Computed values

rev-vdW-DF2 gives BH2N(C(CH3)(NCH3))(CH3)* → BHN(C(CH3)(NCH3))(CH3)* + H* on the Ru(10-15) surface (remark: this method missed its lab check; a lower, chelated state may have been missed) an Ea from the adsorbed reactant of 0.13 eV.
HSE06 ΔSCF on r²SCAN+rVV10 geometries gives a surface Al atom (bonded to 5 O; 1.4 Å below the adsorbate-free surface's top heavy atom) beside intact adsorbed NbCl5 on α-Al2O3 (0001) (hydroxylated, bridging OH: 15.3 nm⁻²) (adsorbate coverage of 0.73 per nm²) (remark: its lab check passed, but had no case like this; a bond of the surface opens) an Al 2p3/2 core-level shift with respect to the substrate line of 0.47 eV.
DFT (r2SCAN) gives cleavage along the (111) plane of cubic indium phosphide (F-43m, #216) (interlayer spacing 2.56 Å at the cut, In termination on one face and P on the other) (remark: on a k-mesh that may miss the band edges) a computed Eg (rigid opening δ = 1.4 Å) of 0.00 eV, a computed Eg (rigid opening δ = 1.9 Å) of 0.00 eV, a computed Eg (rigid opening δ = 2.6 Å) of 0.00 eV and a computed Eg (rigid opening δ = 3.6 Å) of 0.00 eV.
ωB97X-D3(BJ) gives the gas-phase abstraction Ir(acac)(CO)2 + O → Ir(CH3C(O)CHC(CH2)O)(CO)2 + OH (acac: acetylacetonate) a length of the reacting C–H bond in the first reactant of 1.10 Å, a Mayer bond order of the first reactant's reacting carbon–hydrogen bond of 0.95, a net charge on the Ir atom in reactant 1 by Hirshfeld partitioning of 0.09 e and a net atomic charge on the first reactant's reaction-site C from Hirshfeld population analysis of -0.11 e.
DFT (r2SCAN) predicts that an O atom (bonded to 1 In, 1 Ga and 2 Zn; 2.75 Å from the defect) at an O vacancy holding two H (charge 0; as two H on metals; the missing O was bonded to 2 In and 2 Zn; nearest metals Zn at 1.8 Å, In at 2.2 Å, In at 2.4 Å, Zn at 2.6 Å and Ga at 3.3 Å) in amorphous indium gallium zinc oxide with an atomic ratio of In:Ga:Zn = 1:1:2 (remark: not checked against measurements; a learned potential made the glass; with the core hole its sign may differ) has an O 1s binding energy shift in the initial-state approximation, relative to the O mean in the pristine film of 0.18 eV and an initial-state O 1s core-level binding energy shift relative to the same atom in the defect-free structure of 0.00 eV.
RPBE on rescaled PBEsol geometries predicts that a freestanding 1.19-nm-thick (0001)-oriented thin film of hexagonal cobalt (P63/mmc, #194) (slab of 6 atomic layers, ordered N adlayer (9.6 atoms/nm²) on the top surface, 300 K, transport along [11-20]) (remark: not checked against measurements; for the clean film: a lower magnetic state may have been missed) has a G_bal/G_bal,clean along the same crystal direction of 0.778.
r²SCAN ΔSCF on r²SCAN+rVV10 geometries predicts that a Pt atom (in C8H13Pt; bonded to 7 C, and to Al of the surface) of the adsorbed product of the step Pt(MeCp)Me3 → Pt(MeCp)Me2* + Me* on clean (111) surface of aluminum (adsorbate coverage of 0.91 per nm²) (remark: its lab check passed, but had no case like this; its calibration, in a metal, may not carry over; the product may have lower forms; less sure for a transition metal in a compound) has an EB(Pt 4f7/2) (EF = 0, calibrated to one experimental line) of 72.86 eV.
DFT (r2SCAN) predicts that a Si_3≡C• defect near the interface of SiO2 on the polar faces of 4H-SiC (0.8 Å into the 4H-SiC from interface 2, the C face, (000-1), of 4H-SiC against SiO2, total charge 0, reaction: C-H + H2O → C-OH + H2) (remark: one path at one site in one model; a lower spin state wasn't relaxed; only H's modes are counted, with one too many at the saddle; not checked against measurements) has a ZPE correction to the forward barrier (H) of -0.106 eV, a ZPE correction to the forward barrier (D) of -0.075 eV, a zero-point energy correction to the reverse barrier for hydrogen of 0.169 eV, a ZPE correction to the reverse activation energy (D) of 0.119 eV, a zero-point energy correction to the reaction energy, with hydrogen of -0.275 eV and a ΔZPE of reaction for D of -0.195 eV.
r²SCAN with HSE06 band edges predicts that Sb_Zn in zinc-blende ZnS (F-43m, #216) has a no-phonon line energy for hole trapping by the defect in charge state 0 of 2.20 eV, a Franck–Condon relaxation energy on hole trapping by the 0 charge state of 0.61 eV, an average phonon energy ⟨ħω⟩ for hole trapping at a defect of charge 0 of 23 meV, a S (Huang–Rhys, lower bound) for h⁺ capture at q = 0 of 26.4, a classical activation barrier to radiationless hole capture at a centre of charge 0 of 1.05 eV and a spectral width of the emission at T = 300 K (h⁺ capture, initial q = 0) of 0.43 eV.
hybrid DFT (HSE06) gives interstitial O near the a-HfO2/a-In2O3 interface (interface 1, 2.4 Å into a-HfO2, bonds to 1 Hf + 2 O (q = +2) and to 2 Hf + 2 In (q = -2)) (remark: one site in one model; a metastable level; the defect moves or rebonds away from this site; this method missed its lab check) an ε(-1/-2) − E_VBM, a-In2O3 of 0.99 eV, a trap depth below the conduction band of amorphous In2O3, -1/-2 transition of 1.05 eV, an ε(-1/-2) − E_VBM, a-HfO2 of 1.29 eV and a trap depth below the conduction band of amorphous HfO2, -1/-2 transition of 4.27 eV.
DD-PBE0 on HSE06 geometries predicts that Au_Ge in diamond-cubic germanium (expt. lattice, Q = -2, spin state S = 1/2, point symmetry ≈ Cs) (remark: sensitive to the k-mesh) has a sum of Au atomic spin populations of 0.15 electrons and a sum of Ge atomic spin populations of 0.85 electrons.
hybrid DFT (HSE06) predicts that the Mg_Ga–Si_Ga center in beta-gallium oxide (C2/m, #12) (charge +1, spin 1/2, on the Ga site with 4 O at a mean 1.84 Å and the Ga site with 6 O at a mean 2.00 Å, about C1 symmetry, nucleus: Ga with 4 O at 1.82 to 1.86 Å, 3.27 Å from the atom with the most spin) (remark: the isotropic part lacks core polarization) has a gallium-69 contact hyperfine constant of -4.48 MHz and an axial hyperfine coupling constant b of ⁶⁹Ga (with A∥ = a + 2b) of 0.39 MHz.
HSE06 on r²SCAN geometries gives an O atom (bonded to 2 In and 2 Zn; 3.79 Å from the defect) at an O vacancy holding one H (charge +1; as H on metal; the missing O was bonded to 3 In; nearest metals In at 2.0 Å, In at 2.0 Å, In at 2.2 Å, Zn at 3.3 Å and In at 3.6 Å) in amorphous In-Zn oxide (In:Zn = 5:1) (remark: such values missed their lab check; a learned potential made the glass) a nuclear quadrupole coupling constant C_Q of ¹⁷O of 3.74 MHz.
HSE06 on r²SCAN geometries predicts that Mo-substituted α-Ga2O3 (R-3c) ([Mo] = 2.6×10²¹ cm⁻³, 6.25% of Ga sites) (neutral dopants arranged periodically, fixed undoped r2SCAN cell, without spin-orbit interaction) (remark: not checked against measurements; other states lie between the host-like edges) has a computed shift in bandgap energy from the undoped to the doped crystal (host-like band edges) of 0.292 eV and a computed eigenvalue gap between occupied and empty bands of the doped system on the k-mesh used of 1.971 eV.
rev-vdW-DF2 gives the band of the Hf-O stretch of OH bonded to Ga and Hf (mixed with the skeletal bend at Ga bonded to two C and two O; one mode per cell) at the reacting site after the step Hf-O-H* + GaMe3 → Hf-O-GaMe2* + CH4 (earlier: HfCl4 binds at O-H and loses Cl as HCl, then H2O replaces the grafted group's Cl with OH, releasing HCl (three times)) on Q³ α-cristobalite SiO2(101) surface (4.9 SiOH nm⁻²) (1.6 nm² supercell) (remark: the product may have lower forms) an average interatomic distance in the bonds that stretch of 2.032 Å.
r²SCAN ΔSCF predicts that Y on Hf's site next to interstitial H in HfZrO4 (Pc) (polar orthorhombic phase, Hf and Zr in alternate (001) planes, charge 0, atom: Y with 7 O at 2.15 to 2.34 Å, part of the defect) (remark: such values missed their lab check, which had only other elements) has an Y 3d BE shift referenced to the yttrium-on-hafnium defect with charge -1 of 0.25 eV, an initial-state contribution to the Y 3d core-level shift relative to substitutional Y on the Hf site in charge state -1 of 0.24 eV and a final-state screening term in ΔEB(Y 3d) relative to Y_Hf(q = -1) of 0.01 eV.
PBEsol ΔSCF on HSE06 geometries gives an Al atom (bonded to 5 O at 1.77 to 2.04 Å; 2.6 Å from the defect's centre; 2.0 Å into the amorphous Al2O3 from the interface) at an O vacancy with added 2 H (charge 0; 0.2 Å into the Si from the interface) in a stack of Al2O3-on-silicon system with (001) substrate orientation (remark: atoms' shifts narrowly missed their lab check; one small model of the interface; includes a wider rearrangement of the stack; the frozen core made Al's shifts 12% off in test molecules) an Al 2p core-level shift relative to the same atom in the defect-free structure of 0.08 eV, an initial-state Al 2p binding energy shift relative to the same atom in the defect-free structure of 0.10 eV and a ΔEB^final(Al 2p), screening term only, vs. the same atom without the defect of -0.02 eV.
PBEsol on HSE06 geometries predicts that the In_Hf–Si_Hf center in baddeleyite-type hafnium oxide (charge 0, spin 1/2, about C1 symmetry, nucleus: Si with 5 O at 1.67 to 1.84 Å, part of the defect, 1.73 Å from the atom with the most spin) (remark: a lower, rearranged state exists) has a local spin population from Voronoi analysis of -0.002 electrons.
HSE06 ΔSCF on r²SCAN+rVV10 geometries predicts that a Cl atom (bonded to 2 Zn of the surface) of the adsorbed product of the step SiCl3* → SiCl2* + Cl* (earlier: Si2Cl6 dissociates at its bond to SiCl3; SiCl3 = trichlorosilyl) on clean wurtzite ZnO(10-10) (adsorbate coverage of 0.75 per nm²) (remark: not checked against measurements; the product may have lower forms) has a ΔBE(Cl 2p3/2) vs. Cl bonded to Si in Si2Cl6(g) of -3.12 eV.
LAK on r²SCAN geometries predicts that an O atom (bonded to 2 Ga and 1 Zn at 1.84 to 1.99 Å) (the lower in coupling of 2 such) in amorphous Ga-Zn oxide (Ga:Zn = 2:1) (defect-free, quenched sample 4) (remark: such values missed their lab check; a learned potential made the glass) has a nuclear quadrupole coupling constant C_Q of ¹⁷O of 3.98 MHz.
RPBE//rev-vdW-DF2 predicts that Ir(Me-amd)(CO)2 adsorbed on Ir(111) precovered with 15.5 Zn per nm² (1.61 nm² cell, Me-amd: N,N'-dimethylacetamidinate) (remark: the same calculation in rev-vdW-DF2 missed its lab check on clean surfaces) has an adsorbate binding energy (negative = attractive) of 0.57 eV and an adsorption energy relative to that on the clean surface (positive = destabilized) of 2.03 eV.
r²SCAN + harmonic transition-state theory gives diffusion of interstitial phosphorus in trigonal ditantalum nitride (P-31m, #162) (P replacing N at rest, the N atom expelled, fastest in-plane direction of (001), 1 bar PH3 + 1 bar H2, ideal dilute solution, no compound phase) (remark: not checked against measurements; the lowest interstitial has a host atom off its site, which may take a high barrier to reach; in the undisturbed crystal it would dissolve less, bind to vacancies more strongly and perhaps move faster; one saddle of the network is mostly a move of host atoms, with an assumed prefactor; reaching this path from the most stable site may cost more) a log10 P (permeability in atoms/m/s, T = 100 °C) of -43.5, a log10 P (permeability in atoms/m/s, T = 400 °C) of -14.1 and a log10 P (permeability in atoms/m/s, T = 800 °C) of -0.3.
PBEsol ΔSCF on HSE06 geometries gives an O atom (bonded to 2 Zr at 2.04 to 2.12 Å and 1 Hf at 2.21 Å; 3.5 Å from the defect's centre; 1.3 Å into the amorphous Hf0.5Zr0.5O2 from the interface) at an O vacancy (charge +2; 2.7 Å into the amorphous Hf0.5Zr0.5O2 from the interface) in a stack of non-crystalline Hf0.5Zr0.5O2 layer over a non-crystalline SiO2 underlayer (remark: atoms' shifts narrowly missed their lab check; one small model of the interface; includes a wider rearrangement of the stack; atoms move off their sites) a ΔBE(O 1s) vs. the interior mean of defect-free amorphous Hf0.5Zr0.5O2 of 0.73 eV, an initial-state contribution to the O 1s core-level shift relative to the mean line position inside defect-free amorphous Hf0.5Zr0.5O2 of 0.67 eV and a final-state term in ΔEB(O 1s), taking the interior mean of the defect-free amorphous Hf0.5Zr0.5O2 as zero of 0.06 eV.
DFT (r2SCAN) predicts that the 12 O atoms (those within 4 Å of the defect) at an O vacancy (charge +2; the missing O was bonded to 4 Zn; nearest metals Zn at 2.5 Å, Zn at 2.6 Å, Zn at 2.6 Å, Zn at 2.9 Å and Zn at 3.0 Å) in amorphous indium gallium zinc oxide with an atomic ratio of In:Ga:Zn = 5:1:6 (remark: not checked against measurements; a learned potential made the glass; without the cell's charged background, about 0.2 eV higher per unit of positive charge) has a mean O 1s binding energy shift in the initial-state approximation, relative to the same atoms without the defect of 0.17 eV.
r²SCAN on r²SCAN+rVV10 geometries gives a C atom (in a molecule with no bond to the surface; bonded to 3 H and Ga; C-Ga 1.88 Å) of intact adsorbed GaMe3 on bare β-Si3N4(10-10) (coverage 0.76 per nm²) (remark: partly dissociated, with a bond stretched by over 18%; at best metastable, as a reacted form is lower; less sure, as electrons probably drifted into a level that the hole pulls down) a q_Bader(C) with the core hole (hole charge included) of -1.27 e and a gain in QTAIM electron population of the adsorbate due to the core hole (exaggerates the charge transfer) of 0.29.
HSE06 ΔSCF on r²SCAN geometries predicts that an In atom (with a share of the trapped electrons; neighbours O at 2.12, 2.19, 2.32 and 2.59 Å; nearest metal Ga at 2.76 Å; 2.91 Å from the defect) at interstitial H (charge -1; as a hydroxyl; nearest metals In at 2.6 Å, In at 2.7 Å, In at 2.7 Å, In at 2.8 Å and In at 2.9 Å) in amorphous In-Ga-Zn oxide (In:Ga:Zn = 2:3:1) (remark: not checked against measurements; a learned potential made the glass; it may ionize in a larger cell; metals trap two of the electrons, and in HSE06 such forms are almost never as stable as charge +1; includes a lasting rearrangement of the glass; without the cell's charged background, about 0.2 eV higher per unit of positive charge) has an In 3d binding energy relative to the average for indium in the defect-free film of -0.70 eV.
B3LYP-D4/C-PCM with no outer waters gives aqueous [Co(C7H6N2)(OH)(H2O)3]⁺ (trigonal bipyramidal, quartet, ligand bound by 1 ring N, protonated at ring N; ligand, in any protonation state: benzimidazole) a r(O–H) for the most positive H of 0.971 Å, a zero-point energy of 541.1 kJ/mol and a coordination number of Co of 5.
DFT (r2SCAN) predicts that one C atom captured by the V monovacancy in hexagonal vanadium disilicide (P6222, #180) (C coordination: 4 Si + 1 V) (remark: not checked against measurements) has an Eb of interstitial C to the vacancy (no ZPE, Eb > 0 for attraction) of 0.91 eV and an interstitial C–vacancy binding energy including zero-point energy (positive = attractive) of 0.90 eV.
HSE06 on r²SCAN geometries gives an In atom (bonded to 5 O; 3.83 Å from the defect) at an O vacancy holding one H (charge +1; as H on metal; the missing O was bonded to 2 In and 2 Zn; nearest metals In at 1.9 Å, Zn at 2.0 Å, Zn at 2.4 Å, In at 2.6 Å and Ga at 3.5 Å) in amorphous indium gallium zinc oxide with an atomic ratio of In:Ga:Zn = 5:1:3 (remark: such values missed their lab check, which had only other elements; a learned potential made the glass) a ¹¹⁵In nuclear quadrupole coupling constant (C_Q) of 286 MHz.
hybrid DFT (HSE06) predicts that an As vacancy near the interface of pseudomorphic In0.5Al0.5As on In0.5Ga0.5As(001) (0.7 Å into the In0.5Ga0.5As from interface 1, at a site bonded to 1 Al + 1 Ga + 2 In) (remark: one site in one model; this method missed its lab check) has an effective Hubbard correlation energy U of the defect at charge +2 of -0.58 eV, an effective Hubbard correlation energy U of the defect at charge +1 of 1.36 eV, an effective Hubbard correlation energy U of the defect at charge 0 of -0.07 eV and an effective Hubbard correlation energy U of the defect at charge -1 of 0.48 eV.
optB86b-vdW on r²SCAN geometries gives osmium diffusion via vacancies in orthorhombic titanium monosilicide (Pnma, #62) (replacing titanium, paired with a titanium vacancy, axes b < c < a, rich limits from the pure elements or spontaneous vacancy formation, competing compounds not considered) (remark: the same calculation in r2SCAN missed its lab check; diffusion in real samples may be far faster) a Ti-rich activation energy for diffusion via equilibrium vacancies of 5.96 eV and a Si-rich activation energy for diffusion via equilibrium vacancies of 4.42 eV.
PBEsol (partly with r²SCAN force constants) + T-matrix and Boltzmann transport predicts that La on C's site in 4H-SiC (P63mc) (4H polytype, hexagonal (h) C site, charge +3, La relaxed off the site, no free-carrier scattering, 1e20 defects/cm³, averaged over directions) (remark: the same calculation in r2SCAN missed its lab check on dopants that give free carriers; the defect's scattering is probably a little low; from a small supercell, whose images affect the defect strongly) has a κ_lat at 300 K with the defect modeled as a pure force-constant perturbation of 140 W/m-K.